## polar orthorhombic (Pca21) HfO2 with Mg on 6.25% of the cation sites and compensating vacancies on 3.12% of the O sites, (111) film at -2% biaxial strain, one quasi-random Hf30Mg2O62 cell, lowest unconstrained path found for polarization reversal in 32 formula units
r2SCAN results
remark: not checked against measurements
ΔEsw (switching barrier): 18.9 meV per formula unit

## wurtzite GaN alloyed with Mg and Hf at 16.7% and 16.7% of the cation sites, respectively, (0001) layer, +2% biaxial strain, one quasi-random Ga32Mg8Hf8N48 structure, lowest polarization-inversion path found with no constraint on the path, 48 formula units
r2SCAN results
remark: not checked against measurements
ΔEsw (switching barrier): 77.7 meV per formula unit

## polar Pca2₁ HfO2 containing Gd on 12.5% of cation sites together with compensating O-site vacancies on 3.12% of O sites, Hf28Gd4O62 SQS (one configuration), (001) film strained biaxially by -2%, collective polarization reversal with role reversal of polar and spacer layers
PBEsol results
remark: not checked against measurements; includes an atom's hop to another site
ΔEsw (switching barrier): 50.6 meV per formula unit
energy of the switched state referenced to the as-built state, dopants staying on the same sites: 45.1 meV per formula unit
Ps along c (ΔP/2): 46.2 μC cm⁻²

## ferroelectric orthorhombic Hf0.5Zr0.5O2 (space group Pca21) with 3.12% of the anion sites occupied by N and 3.12% by F, stress-free, one Hf16Zr16O60N2F2 SQS, most favourable unconstrained ferroelectric reversal path identified in a cell of 32 f.u.
LDA results
remark: not checked against measurements
ΔEsw (switching barrier): 57.7 meV per formula unit

## polar Pca2₁ Hf0.5Zr0.5O2 containing Y on 12.5% of cation sites together with compensating O-site vacancies on 3.12% of O sites, (111)-oriented film at 0% epitaxial strain, biaxial, one Hf14Zr14Y4O62 special quasirandom structure, uniform switching through the Pbcm phase, oxygen ions passing through the cation planes
r2SCAN+rVV10 results
remark: not checked against measurements
ΔEsw (switching barrier): 171.1 meV per formula unit
energy of the switched state referenced to the as-built state, dopants staying on the same sites: 21.9 meV per formula unit
Ps along c (ΔP/2): 70.7 μC cm⁻²
out-of-plane Ps: 41.1 μC cm⁻²

## wurtzite GaN alloyed with Zn and W at 37.5% and 12.5% of the cation sites, respectively, fully relaxed, one Ga24Zn18W6N48 SQS, uniform switching through the layered hexagonal (P6_3/mmc) structure
HSE06 on r2SCAN+rVV10 geometries results
remark: not checked against measurements; a structure has almost no gap, so the k-mesh may be too coarse; an electronic state is unsure
ΔEsw (switching barrier): 216.2 meV per formula unit

## polar orthorhombic (Pca21) Hf0.5Zr0.5O2 with La on 6.25% of the cation sites, Ce on 3.12% of the cation sites and compensating vacancies on 1.56% of the O sites, stress-free, one quasi-random Zr15Hf14La2CeO63 cell, uniform polarization reversal with oxygen crossing the cation planes, through Pbcm
r2SCAN results
remark: not checked against measurements
ΔEsw (switching barrier): 147.8 meV per formula unit
energy of the switched state referenced to the as-built state, dopants staying on the same sites: 0.1 meV per formula unit
Ps along c (ΔP/2): 69.6 μC cm⁻²

## Pca2₁ HfO2 with Ca on 3.12% and W on 3.12% of the cation sites, no applied stress, Hf30CaWO64 quasirandom supercell (one configuration), homogeneous reversal via polar-spacer layer interchange
HSE06 on r2SCAN+rVV10 geometries results
remark: not checked against measurements; may be too low, as this method's own top may lie elsewhere; another path to the same state is lower
ΔEsw (switching barrier): 29.6 meV per formula unit

## Pca2₁ Hf0.5Zr0.5O2 with Y on 6.25% and Ta on 6.25% of the cation sites, Hf14Zr14Y2Ta2O64 SQS (one configuration), (001) film strained biaxially by 0%, collective polarization reversal with role reversal of polar and spacer layers
r2SCAN+rVV10 results
remark: not checked against measurements
ΔEsw (switching barrier): 52.9 meV per formula unit
energy of the switched state referenced to the as-built state, dopants staying on the same sites: -2.5 meV per formula unit
Ps along c (ΔP/2): 53.1 μC cm⁻²

## wurtzite GaN alloyed with Mg and Zr at 16.7% and 16.7% of the cation sites, respectively, (0001)-oriented film at -2% epitaxial strain, biaxial, one Ga32Mg8Zr8N48 special quasirandom structure, uniform switching through the hexagonal layered (h-BN-type) phase
PBEsol results
remark: not checked against measurements
ΔEsw (switching barrier): 423.9 meV per formula unit
energy of the switched state referenced to the as-built state, dopants staying on the same sites: -1.1 meV per formula unit
Ps along c (ΔP/2): 128.8 μC cm⁻²

## polar orthorhombic (Pca21) HfO2 with Sc on 6.25% of the cation sites and compensating vacancies on 1.56% of the O sites, (111) film at -3% biaxial strain, one quasi-random Hf30Sc2O63 cell, lowest unconstrained path found for polarization reversal in 32 formula units
PBEsol results
remark: not checked against measurements; the path passes a structure below both polar states
ΔEsw (switching barrier): 20.5 meV per formula unit

## wz-ZnO with a cation-site Cd concentration of 25%, (0001) layer, -1% biaxial strain, one quasi-random Zn36Cd12O48 structure, lowest polarization-inversion path found with no constraint on the path, 48 formula units
HSE06 on r2SCAN+rVV10 geometries results
remark: not checked against measurements
ΔEsw (switching barrier): 57.2 meV per formula unit

## polar Pca2₁ HfO2 containing Nd on 6.25% of cation sites together with compensating O-site vacancies on 1.56% of O sites, (111)-oriented film at +2% epitaxial strain, biaxial, one Hf30Nd2O63 special quasirandom structure, uniform switching through the Pbcm phase, oxygen ions passing through the cation planes
LDA results
remark: not checked against measurements
ΔEsw (switching barrier): 162.8 meV per formula unit
energy of the switched state referenced to the as-built state, dopants staying on the same sites: -1.6 meV per formula unit
Ps along c (ΔP/2): 69.3 μC cm⁻²